First-principles data

Compound & Symmetry & System & Method & Result \\
\hline
Ca2TaPt3Ge4 & P-4m2 & - & DFT (r2SCAN) & lattice parameter a 4.162 Å; unit-cell parameter c 11.01 Å \\
Na3CrO4 & I-42m & - & DFT (r2SCAN) & lattice parameter a 5.059 Å; unit-cell parameter c 9.094 Å; mass density 2.639 g/cm^3; mean NN distance 1.924 Å; minimum atomic pair distance r_min 1.704 Å \\
Pb5STe4 & C2/m & - & hybrid DFT (HSE06) & lattice parameter a 15.02 Å; unit-cell edge length b 4.530 Å; unit-cell parameter c 11.09 Å; mass density 7.982 g/cm^3; mean NN distance 3.134 Å; angle between the a and c axes of the conventional cell 119.5 ° \\
Au13Cu3 & Amm2 & Hg-on-Au substitution (site 4 of 7), substitution level 1/26 & DFT (r2SCAN) & lattice parameter a 7.994 Å; unit-cell edge length b 8.018 Å; unit-cell parameter c 8.309 Å; ⟨dNN⟩ (dopant site, 12-fold coordination) 2.934 Å; change in average atomic volume 0.610 % \\
Cs2AsBr5 & I4mm & Ba substituting for Cs, 1 in 8 & DFT (r2SCAN) & lattice parameter a 7.951 Å; unit-cell parameter c 9.847 Å; ⟨dNN⟩ (dopant site, 10-fold coordination) 3.589 Å; change in average atomic volume -3.441 % \\
Zn2SeTe & R3m & - & hybrid DFT (HSE06) & lattice parameter a 4.190 Å; unit-cell parameter c 20.53 Å; mass density 5.385 g/cm^3; mean NN distance 2.517 Å; average nearest-neighbor distance around Te (CN = 4) 2.621 Å \\
HfSeH2 & R3m & - & hybrid DFT (HSE06) & lattice parameter a 3.473 Å; unit-cell parameter c 13.69 Å; mass density 9.038 g/cm^3; mean NN distance 2.166 Å; average nearest-neighbor distance around Hf (CN = 6) 2.086 Å \\
Ag2CdGeSe2Te2 & Fmm2 & - & DFT (r2SCAN) & lattice parameter a 8.564 Å; unit-cell edge length b 8.829 Å; unit-cell parameter c 12.39 Å \\
YCo3 & C2/m & - & DFT (PBEsol) & lattice parameter a 8.475 Å; unit-cell edge length b 4.893 Å; unit-cell parameter c 8.491 Å \\
chalcopyrite MgSiAs2 & - & Zn-on-Si substitution, substitution level 1/10 & DFT (r2SCAN) & lattice parameter a 5.930 Å; unit-cell parameter c 10.70 Å; ⟨dNN⟩ (dopant site, 4-fold coordination) 2.443 Å; change in average atomic volume 0.520 % \\
NbWAl6 & C2/m & - & DFT (r2SCAN) & lattice parameter a 9.214 Å; unit-cell edge length b 3.852 Å; unit-cell parameter c 7.549 Å; mass density 5.962 g/cm^3; mean NN distance 2.684 Å; angle between the a and c axes of the conventional cell 114.2 ° \\
Ca5ZnO6 & C2/m & In substituting for Ca (site 3 of 3), 1 in 20 & DFT (r2SCAN) & lattice parameter a 5.781 Å; unit-cell edge length b 10.03 Å; unit-cell parameter c 5.761 Å; ⟨dNN⟩ (dopant site, 6-fold coordination) 2.375 Å; change in average atomic volume 0.505 % \\